Hf4S5Se2Te (Cm) | PBE | volume: 25.1 Å³/atom
AlScGaN3 (I4mm), (110) surface, 6.5 Å film | PET-OMat-S (machine-learned potential) | surface energy: 0.87 J/m2